* cleavage of the Ge–Si bond by aqueous HF2⁻ in the GeH(SiH3)(OH)-SiH3 cluster model of SiGe, 3 additional explicit water molecules, 1 M etchant, direct pathway without an adduct, not the lowest path found: ωB97M-V/C-PCM//B3LYP-D4 (remark: this method missed its lab check; ωB97M-V's barriers for Ge and SiGe are far above those from measured etch rates) Gibbs energy barrier at 25 °C (largest rise from the reactants or any minimum reached first) 144.6 kJ/mol
* AlHF* → AlF* + H* on Al/Rh-terminated RhAl(110): r²SCAN+rVV10//rev-vdW-DF2 (remark: the same calculation in rev-vdW-DF2 missed its lab check; a bond is so stretched that an adsorbate may be little more than its pieces) activation barrier from the adsorbed reactant 0.02 eV
* gas-phase reaction Al(CH3)3 + Si(OCH3)(OSiH3)3 → Al(OSi(OSiH3)3)(CH3)2 + C2H6, second reactant: a molecular model of a methoxy group; surface modeled: silica: transition-state theory with Eckart tunneling on ωB97M-V//ωB97X-D3(BJ) (remark: not checked against measurements) log10 of the reaction probability per collision (100 °C, high-pressure limit) -30.4, log10 of the reaction probability per collision (200 °C, high-pressure limit) -25.3, log10 of the reaction probability per collision (300 °C, high-pressure limit) -22.0, log10 of the reaction probability per collision (400 °C, high-pressure limit) -19.6
* amorphous In-Ga-Zn-O (In:Ga:Zn = 3:1:2), O atom (bonded to 2 In and 1 Ga; 2.60 Å from the defect) at interstitial H (charge -1; as H on metal; nearest metals Zn at 1.7 Å, Ga at 1.8 Å, In at 2.6 Å, Ga at 3.2 Å and Zn at 3.2 Å): DFT-r2SCAN (remark: not checked against measurements; a learned potential made the glass; usually not the lowest form at this charge; without the cell's charged background, about 0.2 eV higher per unit of positive charge; with the core hole its sign may differ) initial-state O 1s binding-energy shift (relative to its element's mean in the defect-free film) -0.14 eV, initial-state O 1s binding-energy shift (relative to the same atom without the defect) -0.26 eV
* the aqueous cleavage of the Si-O bond of Si(CH2SiH3)(OH)2-OSiH3 (a cluster model of a low-k film or a silane's monolayer) by HF2⁻, 3 further explicit waters, etchant at 1 mol/L, associative path: B3LYP-D4/C-PCM (remark: this method missed its lab check; a lower path may exist) Gibbs energy rise at 25 °C (between the two points that set ωB97M-V's barrier) 89.8 kJ/mol
* Gd-doped polar orthorhombic Hf0.5Zr0.5O2 (Pca2₁) with Gd on 6.25% of cation sites and charge-compensating vacancies on 1.56% of O sites, (001) film, -3% biaxial strain, one Hf15Zr15Gd2O63 SQS, lowest-barrier unconstrained switching path found, 32 f.u.: r²SCAN+rVV10 (remark: 4f levels left out) volume per cation site (at the transition state) 32.71 Å³, computed band gap (at the transition state) 3.9 eV
* bare Au(111), ordered monolayer of the thiol C7H8S (R-SH → RS* + ½ H2, R = benzyl), 3.92 molecules per nm², 2 per cell: optB88-vdW on rev-vdW-DF2 geometries (remark: this kind of calculation missed its lab check; without the metal adatoms that real thiolates bind; such changes were mostly too negative; noisy by about 0.05 eV; without the herringbone reconstruction) change in work function on coating -1.23 eV
* iPrOH adsorbed on bare Ir(111), adsorbed without dissociation, 0.98/nm²: vdW-DF2 shortest bond from adsorbate O to surface Ir 2.40 Å
* surface-bound MoO(NH)Cl on (001)-oriented, Mo/N-terminated beta-phase Mo2N: rev-vdW-DF2 shortest bond from adsorbate Mo to surface Mo 2.75 Å, shortest bond from adsorbate Cl to surface Mo 2.54 Å, shortest bond from adsorbate N to surface Mo 2.01 Å, shortest bond from adsorbate O to surface Mo 2.05 Å, Mo-Cl bond length within the adsorbate 2.44 Å, Mo-N bond length within the adsorbate 1.88 Å
* C (space group Fd-3m), interstitial Li: DFT-HSE06 (remark: the carriers may be the host's own; a lower state may be missing; this method missed its lab check on levels) zero phonon line (hole capture at charge 0) 4.74 eV, relaxation energy (hole capture at charge 0) 1.40 eV, mean phonon energy (hole capture at charge 0) 79 meV, lower bound on the Huang Rhys factor (hole capture at charge 0) 17.7, classical barrier to nonradiative capture (hole capture at charge 0) 1.98 eV, emission peak if radiative (hole capture at charge 0) 3.33 eV
* CoSi2 (space group Fm-3m), Ti migration by the vacancy mechanism, on Co's site, paired with a vacancy of Co: DFT-r2SCAN Bader charge of Ti (in the lowest state) 1.25 e, magnetic moment of Ti (in the lowest state) 0.0 μB, relaxation volume (in the lowest state) 5.4 Å³, shortest Ti-Si distance (in the lowest state) 2.46 Å, shortest Ti-Co distance (in the lowest state) 2.57 Å
* gas-phase ion-pair formation e⁻ + ScMe2(OH) → ScMe(OH)⁺ + CH3⁻ + e⁻: PBE0-D3(BJ)//ωB97X-D3(BJ) (remark: not checked against measurements) thermochemical threshold energy at 0 K 8.90 eV
* aqueous-phase reaction SiH(GeH3)2-SiH3 + F⁻ (Si–Si cleavage, SiGe cluster model), 3 additional explicit water molecules, 1 M etchant, associative mechanism: ωB97M-V/SMD//B3LYP-D4 (remark: this method missed its lab check) Gibbs energy of the reactant complex relative to the separated reactants (25 °C) 37.0 kJ/mol, Gibbs energy of the first intermediate relative to the separated reactants (adduct, 25 °C) 49.8 kJ/mol, Gibbs energy of the second intermediate relative to the separated reactants (with the bond broken and a new group on the center, 25 °C) 100.8 kJ/mol, Gibbs energy of the third transition state relative to the separated reactants (Si-O forms and H transfer, 25 °C) 111.6 kJ/mol, Gibbs energy of the product complex relative to the separated reactants (25 °C) -23.8 kJ/mol
* CH3CH(CH3)NC(CH3)NC(CH)CH3(ads) → CH3CH(CH3)NC(CH3)N(ads) + CH3CCH(ads) on mixed-terminated (Co/Si) CoSi(100): harmonic transition-state theory on optB88-vdW//rev-vdW-DF2 (remark: the same calculation in rev-vdW-DF2 missed its lab check on barriers) log10 of the forward rate constant in s⁻¹ (200 °C) 9.1, log10 of the forward rate constant in s⁻¹ (300 °C) 9.9, log10 of the forward rate constant in s⁻¹ (400 °C) 10.5, log10 of the backward rate constant in s⁻¹ (300 °C, per site at unit coverages) 7.4
* dissociative electron attachment to gas-phase In(OH)3 forming OH⁻ and In(OH)2: ωB97M-V//ωB97X-D3(BJ) (remark: not checked against measurements) thermochemical threshold energy at 0 K 1.82 eV
* gas-phase reaction AlH2(hmds) → AlH + SiMe3(NHSiMe3), hmds: bis(trimethylsilyl)amido: transition-state theory on PBE0-D3(BJ) (remark: not checked against measurements) log10 of the high-pressure rate constant in s⁻¹ (200 °C) -17.4, log10 of the high-pressure rate constant in s⁻¹ (300 °C) -12.0, log10 of the high-pressure rate constant in s⁻¹ (400 °C) -8.2
* pair of neutral Cd and Os atoms in vacuum, lowest electronic state obtained, classical binary collision, repulsive part of the potential only, energy in the centre-of-mass frame: scalar-relativistic ωB97M-V (remark: not checked against measurements) momentum-transfer cross section (at 100 eV) 5.45 Å², momentum-transfer cross section (at 300 eV) 3.52 Å², momentum-transfer cross section (at 1000 eV) 2.05 Å², momentum-transfer cross section (at 3000 eV) 1.17 Å²
* amorphous Ta2O5 with 4.7 OH per nm², reaction C6H6N* + H2 → aniline + H* at a full inhibitor layer of aniline (bound by aniline + OH* → C6H6N* + H2O; 3.9 per nm²), 1.27 nm² cell, gas at 10 Pa: transition-state theory on r²SCAN+rVV10 (remark: this method missed its lab check on layers' densities and losses; one patch of a glass that a learned potential made; the slab has a lower form) Arrhenius activation energy of the reaction from the adsorbed state (250 °C) 1.22 eV, log10 of the prefactor of the reaction from the adsorbed state in s⁻¹ (250 °C) 11.5, log10 of the rate constant of the reaction from the adsorbed state in s⁻¹ (250 °C) -0.3, log10 of the reverse rate constant in s⁻¹ (250 °C) 10.1, Arrhenius activation energy of desorption of the gaseous product (250 °C) 0.65 eV, log10 of the prefactor of desorption of the gaseous product in s⁻¹ (250 °C) 18.2
* Al(CH3CH(CH2)CH3)F* → AlF* + CH3CH(CH2)CH3* on the Al-terminated Al3Ti(110) surface: r²SCAN+rVV10//rev-vdW-DF2 (remark: the same calculation in rev-vdW-DF2 missed its lab check; the top lies below the separated reactants or products) activation barrier from the adsorbed reactant 0.50 eV
* CH3CHNHCH3* → CH3CNHCH3* + H* on Ni/Si-terminated NiSi(111): rev-vdW-DF2 (remark: not checked against measurements) reaction energy (each species adsorbed separately) -0.12 eV
* the gas-phase dissociative electron attachment e⁻ + MgCl(OSiMe3) → Mg(OSiMe3) + Cl⁻: B2GP-PLYP-D3(BJ)//ωB97X-D3(BJ) (remark: not checked against measurements) thermochemical threshold energy at 0 K 1.19 eV
* a-InGaO (In:Ga = 1:1), O atom (bonded to 2 In and 2 Ga; 3.35 Å from the defect) at interstitial H (charge -1; as a hydroxyl; nearest metals Ga at 2.6 Å, In at 2.6 Å, In at 2.6 Å, In at 2.7 Å and In at 3.2 Å): DFT-r2SCAN (remark: such values missed their lab check; a learned potential made the glass; it may ionize in a larger cell; metals trap two of the electrons, and in HSE06 such forms are almost never as stable as charge +1) quadrupole coupling C_Q of ¹⁷O -2.49 MHz, field-gradient asymmetry η 0.43
* clean Si0.25Ge0.75(001)-2×1, gain peak (mostly the Si-H stretch of SiH bonded to two Ge and Si) in the infrared difference spectrum (after less before, reacting groups only, field normal to the surface, 20 cm-1 line width) of the step SiH4(g) → SiH3* + H* (at the two atoms of one dimer (bare Si and bare Si)), slab model with a cell area of 2.5 nm²: r²SCAN+rVV10 (remark: not checked against measurements; this method's intensities are noisy on Si and Ge, and weak ones by twofold or more; the product may have lower forms) infrared intensity gained (per cell, as that of one line of the same height) 11 km/mol
* amorphous SiO2 with 4.1 OH per nm², reaction O-[C8H11O2Si]* + Hf(NMe2)4 → O-Hf(NMe2)3* + [C8H11O2Si]NMe2 (Hf(NMe2)4 = tetrakis(dimethylamido)hafnium) at a full inhibitor layer of trimethoxy(phenyl)silane (bound by SiPh(OMe)3 + H* → SiC8H11O2* + CH4O; 2.1 per nm²), less one molecule per cell,, 1.45 nm² cell, gas at 10 Pa: transition-state theory on r²SCAN+rVV10 (remark: not checked against measurements; from a constrained structure, not a true saddle; one patch of a glass that a learned potential made; the reference layer relaxed to a lower form; the slab has a lower form; with estimated vibrations) log10 of the prefactor of the reaction from the adsorbed state in s⁻¹ (250 °C) 10.8, log10 of the rate constant of the reaction from the adsorbed state in s⁻¹ (250 °C) 0.8
* rutile germanium(IV) oxide (space group No. 136), P-for-Ge substitution (P(Ge)), defects of charge +1 at 1×10²⁰ cm⁻³, no scattering by free electrons or holes, mean over crystal directions: r²SCAN + T-matrix and Boltzmann transport (remark: this method missed its lab check on dopants that give free carriers; the defect's scattering is probably a little low) lattice thermal conductivity at 300 K (with only the defect's force-constant change) 47.7 W/(m K)
* InP(100)-(2×2), ending in P dimers with one H each, etch step *PH + HI(g) → I (on 1 P) + *PH-H (HI splitting its H-I bond), 1.39 nm² cell: HSE06-D3(BJ)//r²SCAN+rVV10 (remark: not checked against measurements) adsorption energy before reaction (negative if bound) -0.43 eV, reaction energy (from the separated reactants to the product) 0.54 eV
* Ru(0001) (clean surface), C atom (in C12H10Mo; bonded to H, 2 C and Mo; one of 7 alike) of reacted Mo(C6H6)2 (split into C12H10Mo (on Ru) and 2 × H (on Ru)), coverage 0.99 × 10¹⁴ cm⁻²: r²SCAN on r²SCAN+rVV10 geometries (remark: other products may be lower) Bader charge of C (ground state) -0.18 e, Bader charge of C (with the core hole, counting its charge) -1.26 e, adsorbate's gain of Bader electrons with the core hole (which overstates the charge transfer) 0.89, range of the initial-state C 1s shifts over the like atoms (highest less lowest) 0.43 eV
* gaseous TiBr3⁺, singlet, cation of: titanium tribromide: ωB97X-D3(BJ) zero-point energy 0.095 eV
* CHF3 adsorbed on β-Si3N4(0001) with 6.0 F and 6.0 NH per nm², coverage 0.67 per nm², intact: ωB97M-V//r²SCAN+rVV10 (remark: not checked against measurements) adsorption energy (negative if bound) -0.32 eV
* the gas-phase dissociation HfCl4(NCMe) → HfCl3(NCMe) + Cl, NCMe: acetonitrile: PBE0-D3(BJ)//ωB97X-D3(BJ) (remark: not checked against measurements) bond dissociation energy at 0 K 4.49 eV
* gas-phase dissociation NEtMe2 → NMe2 + C2H5, parent molecule: ethyldimethylamine: ωB97M-V//ωB97X-D3(BJ) (remark: not checked against measurements) bond dissociation energy at 0 K 3.25 eV
* gas-phase DEA reaction e⁻ + AlF → Al + F⁻: B2GP-PLYP-D3(BJ)//ωB97X-D3(BJ) (remark: not checked against measurements) thermochemical threshold energy at 0 K 3.54 eV